Formula  Symmetry  Theory  Remark  Formation energy [eV/atom]
Fe3 Nb2 Pt3  No. 47  PBEsol  -  -0.4
Hf3ZrBi2As2  P3m1  optB88-vdW  -  -0.7
Hf1 Mg2 N4 Ti1  No. 1  r²SCAN  -  -1.7
Ti3Te  Pm-3n  WC  doubtful: it includes the strain energy of another functional's geometry  -0.4
Ag6 Ti1 Y2  No. 191  HSE06  doubtful: it includes the strain energy of another functional's geometry  0.0
Bi4 Mg1 Pd3 Sr2  No. 115  LDA+SOC  doubtful: it includes the strain energy of another functional's geometry  -0.6
Ge1 Si1 Ti2  No. 47  revTPSS  doubtful: it includes the strain energy of another functional's geometry  -0.6
Bi2 Hf4 In1 Zr2  No. 38  MACE-MPA-0 (machine-learned potential)  -  -0.1
Pb1 Te5 Zn4  No. 139  MACE-MPA-0 (machine-learned potential)  -  -0.2
TiW2TaCo8  P3m1  r²SCAN  -  0.0
As1 Cs2 Sb1 Sr2  No. 99  LDA  -  -0.8
Cs1 Sb1 V1  No. 129  r²SCAN+rVV10  doubtful: it includes the strain energy of another functional's geometry  -0.2
Ga2 Ru2 Sr1  No. 139  PBEsol+SOC  doubtful: it includes the strain energy of another functional's geometry  -0.2
Ir1 Mn1 Rh1 V1  No. 47  LDA  -  -0.3
Ba1 S4 Sr1 Ti1  No. 107  HSE06  -  -1.9
Au2ZnGeS2Se2  Fmm2  MS2  doubtful: it includes the strain energy of another functional's geometry  -0.1